Calculated properties

When a Li_Zn center in Nb2ZnAl3 (P6_3/mmc, #194) (1 out of 6) is calculated with HSE06 hybrid DFT, the D(E) averaged from about 0.4 eV below to about 0.4 eV above EF is 0.287 states/eV per atom.
When a neutral V_La center (next to 4 Ba and 8 La) in BaLa4 (I4/mmm, #139) (calculated in a cell of 25 atoms) is calculated with r2SCAN meta-GGA, the D(E) averaged from about 0.4 eV below to about 0.4 eV above EF is 1.551 states/eV per atom.
When Na substituting for Ag in φ-AgIn2 (I4/mcm) (12.5% Na) is calculated with DFT (PBEsol), the D(E) averaged from about 0.4 eV below to about 0.4 eV above EF is 0.394 states/eV per atom.
We ran r2SCAN meta-GGA on Sn substituting for Al in UPd5Al2 (I4/mmm) (25% Sn) and found that its D(E) averaged from about 0.4 eV below to about 0.4 eV above EF is 0.564 states/eV per atom, its spin polarization around the Fermi energy is 58.35 %, its net spin magnetisation per cell is 4.712 μ_B and its max. atomic spin moment ms is 2.399 μ_B.
When Ti substituting for V (site 2 of 3) in V7Ir (I4/mmm) (1 in 28) is calculated with HSE06 hybrid DFT, the D(E) averaged from about 0.4 eV below to about 0.4 eV above EF is 0.775 states/eV per atom.
We ran r²SCAN+SOC on ScMn4Al8 (C2/m) and found that its D(E) averaged from about 0.4 eV below to about 0.4 eV above EF is 0.567 states/eV per atom.
We ran r2SCAN meta-GGA on a neutral Ru vacancy in RuPtGa2 (P4/mmm) (32-atom cell) and found that its D(E) averaged from about 0.4 eV below to about 0.4 eV above EF is 0.266 states/eV per atom.
When a H_N center (site 6 of 6) in HfZr4NbN6 (P3m1, #156) (1 out of 18) is calculated with optB88-vdW, the D(E) averaged from about 0.4 eV below to about 0.4 eV above EF is 0.318 states/eV per atom.
When a Zn_Al center (site 1 of 3) in AgAl (P3m1, #156) (dopant: Zn, 16.7%) is calculated with r2SCAN meta-GGA, the D(E) averaged from about 0.4 eV below to about 0.4 eV above EF is 0.294 states/eV per atom.
We ran MGGAC on Ti3SnC (Pm-3m, #221) and found that its D(E) averaged from about 0.4 eV below to about 0.4 eV above EF is 1.133 states/eV per atom.
When Ni substituting for Cu in Cu3Ge (P63/mmc) (1 in 18) is calculated with AM05, the D(E) averaged from about 0.4 eV below to about 0.4 eV above EF is 0.311 states/eV per atom.
When YPt3P (Pm, #6) is calculated with HSE06 hybrid DFT, the D(E) averaged from about 0.4 eV below to about 0.4 eV above EF is 0.379 states/eV per atom.
We ran rVV10 on V2Sn2S5Se3 (Pm, #6) and found that its D(E) averaged from about 0.4 eV below to about 0.4 eV above EF is 0.543 states/eV per atom, its spin polarization around the Fermi energy is 43.93 % and its max. atomic spin moment ms is 0.878 μ_B.
When L12 Fe3Ga (Pm-3m, #221) is calculated with HSE12 (remark: doubtful: the run may have ended in a false, metastable or unconverged electronic or spin state), the D(E) averaged from about 0.4 eV below to about 0.4 eV above EF is 0.510 states/eV per atom and the spin polarization around the Fermi energy is -55.74 %.
We ran DFT (PBEsol) on Co substituting for Ge in Sc3GeS2 (P-3m1) (1 in 4) and found that its D(E) averaged from about 0.4 eV below to about 0.4 eV above EF is 0.517 states/eV per atom.
When VCr6 (C2/m, #12) is calculated with DFT (PBEsol), the D(E) averaged from about 0.4 eV below to about 0.4 eV above EF is 0.635 states/eV per atom.
We ran DFT (PBEsol) on a Ta_Ti center in Ti2Al5 (I4/mmm, #139) (1 out of 10) and found that its D(E) averaged from about 0.4 eV below to about 0.4 eV above EF is 0.675 states/eV per atom.
When a Sb_Rh center in CsCl-type RhIn (Pm-3m, #221) (1 out of 16) is calculated with r2SCAN meta-GGA, the D(E) averaged from about 0.4 eV below to about 0.4 eV above EF is 0.485 states/eV per atom.
When a neutral V_Cu center in Ba2CuN2 (I4/mmm, #139) (calculated in a cell of 25 atoms) is calculated with r2SCAN meta-GGA, the D(E) averaged from about 0.4 eV below to about 0.4 eV above EF is 0.768 states/eV per atom.
We ran DFT (PBEsol) on TaWMo3 (I4mm, #107) and found that its D(E) averaged from about 0.4 eV below to about 0.4 eV above EF is 0.444 states/eV per atom.
When YRh2NiSi2 (Imma, #74) is calculated with HSE06 hybrid DFT, the D(E) averaged from about 0.4 eV below to about 0.4 eV above EF is 0.269 states/eV per atom.
We ran HISS on a Zn_Ni center (site 4 of 4) in Pd3Ni7 (P-6m2, #187) (dopant: Zn, 14.3%) (remark: doubtful: the cell isn't fully relaxed) and found that its D(E) averaged from about 0.4 eV below to about 0.4 eV above EF is 0.362 states/eV per atom, its spin polarization around the Fermi energy is -32.61 %, its net spin magnetisation per cell is 6.78 μ_B and its max. atomic spin moment ms is 1.265 μ_B.
When Co2PtRh12 (I4/m, #87) is calculated with DFT (PBEsol), the D(E) averaged from about 0.4 eV below to about 0.4 eV above EF is 1.399 states/eV per atom, the spin polarization around the Fermi energy is -0.24 %, the maximum zone-centre vibrational frequency of the computational cell is 246.9 cm^-1, the max. atomic spin moment ms is 1.670 μ_B and the formation energy referenced to the I4/m phases of PtRh4 and CoRh4 is 0.649 meV/atom.
We ran HSE06 hybrid DFT on a neutral V_Ta center (site 1 of 2) in Ta2MoAlN2 (P4/nmm, #129) (calculated in a cell of 48 atoms) and found that its D(E) averaged from about 0.4 eV below to about 0.4 eV above EF is 0.243 states/eV per atom.
When a neutral C_i center in ZrPd14Au (P4/mmm, #123) (calculated in a cell of 32 atoms) is calculated with HISS, the D(E) averaged from about 0.4 eV below to about 0.4 eV above EF is 0.454 states/eV per atom.
We ran DFT (PBEsol) on a Ta_V center (6-fold site) in V4C3Si (P6_3/mmc, #194) (dopant: Ta, 4.17%) and found that its D(E) averaged from about 0.4 eV below to about 0.4 eV above EF is 0.612 states/eV per atom.
We ran r²SCAN+rVV10 on a Hg_Ga center in Fe2CoGaC (P2/m, #10) (1 out of 6) and found that its D(E) averaged from about 0.4 eV below to about 0.4 eV above EF is 0.604 states/eV per atom, its spin polarization around the Fermi energy is -43.29 %, its net spin magnetisation per cell is 31.93 μ_B and its max. atomic spin moment ms is 2.258 μ_B.
We ran DFT-LDA on a neutral Pd_i center in PdZrMoSe6 (Cm, #8) (calculated in a cell of 27 atoms) and found that its D(E) averaged from about 0.4 eV below to about 0.4 eV above EF is 0.356 states/eV per atom.
When Zr5Sn4 (P6_3/mcm, #193) is calculated with HSE06 hybrid DFT, the D(E) averaged from about 0.4 eV below to about 0.4 eV above EF is 0.447 states/eV per atom.
When a neutral Ni vacancy (next to 8 Al, 2 Ni and 2 Pt) in TiPtNi3Al5 (P1) (30-atom cell) is calculated with r2SCAN meta-GGA, the D(E) averaged from about 0.4 eV below to about 0.4 eV above EF is 0.457 states/eV per atom.
We ran r²SCAN+rVV10 on a Se_S center (site 2 of 5) in TaW3S5Te3 (Pm, #6) (1 out of 10) and found that its D(E) averaged from about 0.4 eV below to about 0.4 eV above EF is 0.312 states/eV per atom.
We ran r2SCAN meta-GGA on a Li_Ga center (8-fold site) in CaRhGa3 (I4mm, #107) (1 out of 15) and found that its D(E) averaged from about 0.4 eV below to about 0.4 eV above EF is 0.463 states/eV per atom.